1. TiRuNiAl (space group F-43m): GGA-PBEsol (remark: doubtful: the average over energy may be far from the value at the Fermi level itself, and can even change the other way) density of states within about 0.2 eV of the Fermi level 0.734 states/eV per atom
2. BaSrLaRuO6 (space group R3), under uniaxial strain of +3% in the [11-20] direction, other dimensions fixed: MACE-MPA-0 (machine-learned potential) (remark: not the ground state) energy relative to the unstrained cell 7.886 meV/atom, uniaxial stress, positive in tension 5.227 GPa